DFT results

When bis(diethylamino)silane adsorbed on a full inhibitor layer of butanethiol (bound by BuSH → C4H9S* + ½ H2; 5.7 per nm²) on bare Ru(0001) (1.57 nm² cell) is calculated with r²SCAN+rVV10 (remark: not checked against measurements), the molecular adsorption energy, E(surface + molecule) − E(surface) − E(molecule) is -0.61 eV.

We ran transition-state theory on optB88-vdW//r²SCAN+rVV10 on the reaction Ir(MeCp)(chd) → Ir(chd)* + MeCp* (Ir(MeCp)(chd) = (1,3-cyclohexadiene)(methylcyclopentadienyl)iridium) at a full inhibitor layer of aniline (bound by aniline → C6H6N* + ½ H2; 5.4 per nm²) on clean copper (111) surface (A = 1.48 nm², P = 10 Pa) (remark: not checked against measurements; a surface atom is drawn up, over an unknown barrier; from a constrained structure, not a true saddle; with estimated vibrations) and found that its log10 of the surface reaction rate constant relative to the adsorbed state, k in s⁻¹, T = 250 °C is -17.4.

We ran transition-state theory on optB88-vdW//r²SCAN+rVV10 on the reaction AlH3(NMe3) → AlH3* + NMe3* (AlH3(NMe3) = trihydrido(trimethylamine)aluminium) at a full inhibitor layer of aniline (bound by aniline → C6H6N* + ½ H2; 4.5 per nm²) on bare TiN(100) (1.78 nm² cell, gas at 10 Pa) (remark: not checked against measurements; a higher saddle may lie on the way; from a constrained structure, not a true saddle; its electronic state is in doubt; the inhibitors move aside, over an unknown barrier; with estimated vibrations) and found that its log10 of the surface reaction rate constant relative to the adsorbed state, k in s⁻¹, T = 250 °C is -12.9.

When the reaction C4H7O2* + H2O → nPrCOOH + OH* at a full inhibitor layer of butanoic acid (bound by nPrCOOH + OH* → C4H7O2* + H2O; 5.0 per nm²) on amorphous HfO2 with 6.7 OH/nm² (cell footprint 1.19 nm²) is calculated with r²SCAN+rVV10 (remark: one patch of a glass that a learned potential made; the saddle covers only an earlier part of the step; the saddle may be that of another motion; the top comes before the co-reactant splits), the dTS(H–O) of the bond formed in the reaction is 1.73 Å, the dTS(O–Hf) of the bond formed in the reaction is 2.33 Å, the dTS(O–H) of the bond cleaved in the reaction is 0.98 Å and the lower limit on the imaginary-mode wavenumber at the TS is 52 cm^-1.

When the reaction Ru(tmm)(CO)3 → RuC6H6O2* + CO* (Ru(tmm)(CO)3 = tricarbonyl(trimethylenemethane)ruthenium) at a full inhibitor layer of aniline (bound by aniline → C6H6N* + ½ H2; 3.9 per nm²) on Mo(110), with half a layer of O in threefold hollows (2×1) (1.82 nm² cell, gas at 10 Pa) is calculated with transition-state theory on rev-vdW-DF2//r²SCAN+rVV10 (remark: not checked against measurements; a higher saddle may lie on the way; from a constrained structure, not a true saddle; the inhibitors move aside, over an unknown barrier; the product can fall back, so it assumes a further step that takes 1 s; with estimated vibrations), the log10(net TOF / s⁻¹) at 150 °C, without competing reactions is -36.3, the log10(net TOF / s⁻¹) at 250 °C, without competing reactions is -32.2 and the log10(net TOF / s⁻¹) at 350 °C, without competing reactions is -29.5.

When the reaction O-[C10H23Si]* + MoCl5 → O-MoCl4* + [C10H23Si]Cl at a full inhibitor layer of (dimethylamino)dimethyl(octyl)silane (bound by SiMe2(nOct)(NMe2) + H* → SiC10H23* + C2H7N; 2.8 per nm²) on amorphous SiO2 with 4.1 OH/nm² (A = 1.45 nm², P = 10 Pa) is calculated with transition-state theory on optB88-vdW//r²SCAN+rVV10 (remark: not checked against measurements; one patch of a glass that a learned potential made; the slab has a lower form; with estimated vibrations), the log10(net TOF / s⁻¹) at 250 °C, without competing reactions is -16.7, the log10(net TOF / s⁻¹) at 400 °C, without competing reactions is -13.1 and the log10(net TOF / s⁻¹) at 550 °C, without competing reactions is -10.8.

We ran transition-state theory on optB88-vdW//r²SCAN+rVV10 on the reaction Mo(NtBu)2(NMe2)* + H2 → MoH(NtBu)2* + HNMe2 on β-Si3N4(0001) with 6.0 OH and 6.0 NH per nm², carrying the product of O-H* + Mo(NtBu)2(NMe2)2 → O-Mo(NtBu)2(NMe2)* + HNMe2 (A = 1.50 nm², P = 10 Pa) (remark: not checked against measurements; the adsorbed and transition states count from slightly different forms of the surface; the precursor's own reaction is doubtful; the reference surface relaxed to a lower form; the slab has a lower form) and found that its log10(net TOF / s⁻¹) at 150 °C, without competing reactions is -15.2, its log10(net TOF / s⁻¹) at 250 °C, without competing reactions is -11.8, its log10(net TOF / s⁻¹) at 350 °C, without competing reactions is -9.4 and its log10(net TOF / s⁻¹) at 450 °C, without competing reactions is -7.8.

When tetrakis(tert-butoxo)hafnium adsorbed on a full inhibitor layer of butanethiol (bound by BuSH → C4H9S* + ½ H2; 6.1 per nm²) on clean tungsten (110) surface (cell footprint 1.48 nm²) is calculated with r²SCAN+rVV10 (remark: not checked against measurements), the molecular adsorption energy, E(surface + molecule) − E(surface) − E(molecule) is -0.61 eV.

We ran HSE06-D3(BJ)//r²SCAN+rVV10 on the reaction O-H* + MoO2(acac)2 → O-MoO2(acac)* + Hacac (MoO2(acac)2 = bis(acetylacetonato)dioxomolybdenum) on Cu2O(100) with a bridging OH density of 5.6 nm⁻², as a model of the native oxide on Cu (cell footprint 1.43 nm²) (remark: r2SCAN+rVV10 missed its lab check on barriers; a lower path may exist; crowded by its periodic images; its electronic state is in doubt; the saddle covers only part of the step) and found that its barrier height measured from the adsorbed state is 0.30 eV.

We ran transition-state theory on r²SCAN+rVV10 on the reaction Ru(cymene)(chd) → Ru(cymene)* + chd (Ru(cymene)(chd) = (1,3-cyclohexadiene)(p-cymene)ruthenium) on amorphous Al2O3 with 7.2 OH/nm² (A = 1.11 nm², P = 10 Pa) (remark: this method missed its lab check on sticking probabilities; a lower path may exist; crowded by its periodic images; includes a surface proton's move; one patch of a glass that a learned potential made; other bonds change too; the adsorbed product is no minimum; the products lie above the transition state; the saddle may be that of another motion; the slab has a lower form) and found that its log10(net TOF / s⁻¹) at 150 °C, without competing reactions is -27.5, its log10(net TOF / s⁻¹) at 250 °C, without competing reactions is -21.5, its log10(net TOF / s⁻¹) at 350 °C, without competing reactions is -17.6 and its log10(net TOF / s⁻¹) at 450 °C, without competing reactions is -14.7.

We ran optB88-vdW//r²SCAN+rVV10 on the reaction Si-H* + MoO2Cl2 → Si-Cl* + MoHO2Cl on Si0.5Ge0.5(100)-(2×1), with one H on each dimer atom (1.22 nm² cell) (remark: not checked against measurements; one random arrangement of the alloy) and found that its ΔE, separated reactants → adsorbed products is -0.04 eV, its reaction energy including product desorption, relative to the separated reactants is 0.47 eV and its desorption energy of the gaseous by-product is 0.51 eV.